Calculated properties

Task: estimate the rMS-RPBEl result for ZrTiGe in Ima2 (remark: doubtful: it includes the strain energy of another functional's geometry).
Answer: formation energy referenced to the I4/mcm phases of Zr2Ge and Ti2Ge 36.55 meV per atom